At the r²SCAN+rVV10 with HSE06 band edges level, a monoclinic molybdenum ditelluride (001)/cubic magnesium oxide (100) stack (remark: this method failed a lab check: a barrier's change between two metals on one substrate) shows an electron barrier height of 4.94 eV and a hole barrier height of 1.75 eV.
According to r²SCAN+rVV10 with HSE06 band edges, Pnma CaSnO3(100) on I-42d CuGaSe2(110) has a ΔE_v (CaSnO3 relative to CuGaSe2) of -3.18 eV and a ΔE_c (CaSnO3 relative to CuGaSe2) of -0.340 eV.
At the r²SCAN+rVV10 level, the hexagonal tungsten mononitride (10-12)/cubic strontium titanate (100) interface (remark: this method failed a lab check: work of separation) shows a work of separation per unit area of 2.95 J/m2.
At the r²SCAN with HSE06 band edges level, Ir on SiGe(110) shows an electron barrier height of 0.764 eV and a hole barrier height of 0.270 eV.
At the r²SCAN+rVV10 level, the trigonal zirconium disulfide (0001)/trigonal Ba5Nb4O15 (0001) interface shows a work of separation per unit area of 0.305 J/m2, a shortest interatomic distance across the interface of 3.21 Å and an interface dipole (ID) of 0.336 eV.
At the r²SCAN+rVV10 with HSE06 band edges level, hexagonal beryllium oxide (10-10)/tetragonal thallium monoselenide (211), coincidence cell 2 shows a ΔE_v (BeO relative to TlSe) of -3.56 eV and a ΔE_c (BeO relative to TlSe) of 5.51 eV.
At the r2SCAN meta-GGA level, ZnSbP (P4_12_12) shows a calculated E_g^dir of 1.18 eV.
At the r²SCAN+rVV10 level, TeO3 (Pnma) shows a magnetic moment of 0.00 μ_B/atom.
At the r²SCAN+rVV10 with HSE06 band edges level, rhombohedral gallium oxide (0001)/rhombohedral tellurium trioxide (0001) shows a ΔE_v (Ga2O3 relative to TeO3) of 0.363 eV and a ΔE_c (Ga2O3 relative to TeO3) of 1.85 eV.
According to r²SCAN+rVV10, Fm-3m NbN(100) on P63/mmc WB2(10-12) has a work of separation per unit area of 3.48 J/m2, a shortest interatomic distance across the interface of 2.12 Å and a V_CPD of -1.49 eV.
At the r²SCAN+rVV10 level, the cubic sodium fluoride (100)/cubic holmium nitride (100) interface shows a work of separation per unit area of 0.414 J/m2, a shortest interatomic distance across the interface of 2.50 Å and an interface dipole (ID) of -1.40 eV.
At the r²SCAN+rVV10 level, P-3m1 TiSe2(0001) on P-3m1 Ta2C(0001) shows a work of separation per unit area of 2.31 J/m2, a shortest interatomic distance across the interface of 2.52 Å and a V_CPD of 0.491 eV.
At the r²SCAN+rVV10 with HSE06 band edges level, cubic cesium zirconium chloride (110)/cubic lutetium titanate (110) shows a ΔE_v (Cs2ZrCl6 relative to Lu2Ti2O7) of -1.03 eV and a ΔE_c (Cs2ZrCl6 relative to Lu2Ti2O7) of -0.378 eV.
At the r²SCAN+rVV10 with HSE06 band edges level, cubic potassium hydride (100)/orthorhombic Bi2Al4O9 (001) shows a ΔE_v (KH relative to Bi2Al4O9) of 0.751 eV and a ΔE_c (KH relative to Bi2Al4O9) of 1.40 eV.
According to r²SCAN+rVV10, the tetragonal hafnium oxide (101)/cubic zirconia (111) interface has a work of separation per unit area of 2.88 J/m2, a shortest interatomic distance across the interface of 2.07 Å and an interface dipole (ID) of 0.126 eV.
According to r²SCAN+rVV10, the tetragonal ditungsten boride (001)/orthorhombic Bi2Al4O9 (001) interface has a shortest interatomic distance across the interface of 2.05 Å and an interface dipole (ID) of 1.47 eV.
Measurements on Pt on PbO find a Schottky barrier for electrons of 0.95 eV (300 K). At the r²SCAN+rVV10 with HSE06 band edges level, a cubic platinum (111)/orthorhombic lead(II) oxide (100) stack (remark: this method failed a lab check: a barrier's change between two metals on one substrate) shows an electron barrier height of 1.17 eV and a hole barrier height of 1.73 eV.
At the HSE06 with spin–orbit coupling level, the interface of In0.3125Ga0.6875As0.0625Sb0.9375 with In0.25Al0.625Ga0.125As0.3125Sb0.6875, pseudomorphic on GaSb(001) shows a ΔE_v (In0.3125Ga0.6875As0.0625Sb0.9375 relative to In0.25Al0.625Ga0.125As0.3125Sb0.6875) of 0.478 eV and a calculated band gap of In0.3125Ga0.6875As0.0625Sb0.9375 of 0.311 eV.
At the r²SCAN+rVV10 with HSE06 band edges level, cubic barium magnesium tungstate (111)/trigonal hafnium disulfide (0001) shows a ΔE_v (Ba2MgWO6 relative to HfS2) of 0.897 eV and a ΔE_c (Ba2MgWO6 relative to HfS2) of 3.34 eV.
According to r2SCAN meta-GGA, a strontium monosilicide/silicon (001) Schottky contact has an interface energy of 0.560 J/m2.
At the r2SCAN meta-GGA level, Ti3SnN (Pm-3m) shows a bulk modulus of 151 GPa.
At the r²SCAN+rVV10 with HSE06 band edges level, a cubic Ti3AlN (100)/tetragonal tin dioxide (100) stack, coincidence cell 3 (remark: this method failed a lab check: a barrier's change between two metals on one substrate) shows an electron barrier height of -0.513 eV and a hole barrier height of 3.37 eV.
According to r²SCAN+rVV10 with HSE06 band edges, a cubic YbHg (111)/cubic aluminum antimonide (111)B stack, coincidence cell 2 (remark: this method failed a lab check: a barrier's change between two metals on one substrate) has an electron barrier height of 0.781 eV and a hole barrier height of 0.773 eV.
According to r²SCAN+rVV10, the hexagonal tungsten carbide (10-11)/cubic niobium (110) interface, coincidence cell 2 has a work of separation per unit area of 5.05 J/m2, a shortest interatomic distance across the interface of 2.29 Å and a V_CPD of -0.473 eV.
According to r²SCAN+rVV10 with HSE06 band edges, the polar orthorhombic hafnia-type hafnium oxide (100)/CuAu (101) interface has an electron barrier height of 1.94 eV.
At the r2SCAN meta-GGA level, Zr3MgN (Cmcm) shows a bulk modulus of 105 GPa.
At the r²SCAN+rVV10 with HSE06 band edges level, Fm-3m RbF(100) on Pm-3m BaSnO3(100) shows a ΔE_v (RbF relative to BaSnO3) of -2.70 eV and a ΔE_c (RbF relative to BaSnO3) of 2.46 eV.
According to r²SCAN+rVV10, the tetragonal iridium oxide (100)/tetragonal zinc antimonate (100) interface has a shortest interatomic distance across the interface of 1.99 Å and an interface dipole (ID) of -0.331 eV.
At the r²SCAN+rVV10 with HSE06 band edges level, cubic strontium fluoride (111)/hexagonal copper(I) iodide (10-10) shows a ΔE_v (SrF2 relative to CuI) of -4.67 eV and a ΔE_c (SrF2 relative to CuI) of 1.81 eV.
According to r2SCAN meta-GGA, Ta8CoSi3 (P422) has a V/N of 15.9 A^3/atom.
At the r²SCAN+rVV10 with HSE06 band edges level, I-42d CuAlS2(101) on Fd-3m Si(110) shows a ΔE_v (CuAlS2 relative to Si) of -0.909 eV and a ΔE_c (CuAlS2 relative to Si) of 1.11 eV.
At the r²SCAN+rVV10 with HSE06 band edges level, cubic sodium hydride (100)/cubic cadmium telluride (110) shows a ΔE_v (NaH relative to CdTe) of -1.32 eV and a ΔE_c (NaH relative to CdTe) of 2.28 eV.